Calculated properties

| compound | symmetry | system | functional | result |
|---|---|---|---|---|
| tetragonal TlInTe2 | I4/mcm | +1.5% shear strain between [100] and [001] | PET-OMAD-S (machine-learned potential) | strain energy 0.299 meV/atom; shear stress component 0.201 GPa |
| TiW | Cmmm | +3% equibiaxial strain in (010) | EAM (force field) | strain energy 31.97 meV/atom; half-trace of the in-plane stress tensor (compression negative) 9.652 GPa |